crystal; space group; case; theory; remark; result; lab value
Li3La3Pd2PtSi3; Imm2; -; r²SCAN; -; "density 6.735 g cm⁻³; average distance from each atom to its closest neighbor 2.730 Å; cell length a 4.550 Å; length of lattice vector b 14.96 Å; c-axis lattice parameter 6.735 Å; mean distance d_avg of the 8 nearest atoms from the La site 2.930 Å"; -
Cr₄NiGaS₈; F-43m; -; MACE-MPA-0 (machine-learned potential); without LO-TO splitting; highest Γ-point phonon frequency 342 cm-1; -
TaMn4Au; F-43m; -; r²SCAN; doubtful; "polycrystalline longitudinal sound velocity 4.621 km/s; polycrystalline transverse sound velocity 2.744 km/s; elastic Debye temperature θD 364.5 K"; -
Pb2Cd2SSe3; Cm; -; LDA; -; hole effective mass (harmonic mean over directions) 0.427 m₀; -
CsIO₃; R3m; -; r²SCAN; without LO-TO splitting; highest Γ-point phonon frequency 772 cm-1; -
HfO₂; Pbcn; uniaxial strain ∥ [001]: +1.5%; DD-RSH-CAM; -; calculated min. direct gap 7.516 eV; unstrained HfO2 (phase not stated): smallest direct gap 5.9 eV
CuCoCl3I; P1; -; HSE; -; maximum atom-resolved spin moment 2.585 μ_B; -
In₅AlP₂As₄; P4mm; uniaxial strain ∥ [110]: +2%; r²SCAN; -; average DOS within approximately ±0.4 eV of the Fermi level 0.421 states/eV per atom; -